Simulation summary

1. Re diffusion in the Σ9 symmetric tilt grain boundary of fcc Ir with (221) boundary plane and [1-10] tilt axis: DFT (PBEsol) (remark: the same calculation in r2SCAN missed its lab check) activation energy including any defect formation (along [1-10]) 3.63 eV, activation energy including any defect formation (along [11-4]) 3.63 eV
2. diffusive transport of oxygen in the bulk of ruthenium: RPBE (remark: the same calculation in r2SCAN missed its lab check) activation energy including any defect formation 0.99 eV
3. boundary diffusion of Ru along the Σ5 (001) TGB in face-centered cubic Rh: RPBE (remark: the same calculation in r2SCAN missed its lab check; may depend on the cell's width) activation energy including any defect formation (along [310]) 2.04 eV
4. diffusion of Cl along the Σ11 (113)[1-10] symmetric tilt GB in fcc Cu: RPBE (remark: the same calculation in r2SCAN missed its lab check) activation energy including any defect formation (along [1-10]) 0.99 eV, activation energy including any defect formation (along [33-2]) 1.19 eV, activation energy in the easiest direction minus the bulk's -0.26 eV, activation energy in the easiest direction minus the bulk's, plus the segregation energy -0.68 eV
5. diffusion of Mg in bulk bcc Mo: DFT (PBEsol) (remark: the same calculation in r2SCAN missed its lab check) activation energy including any defect formation 4.15 eV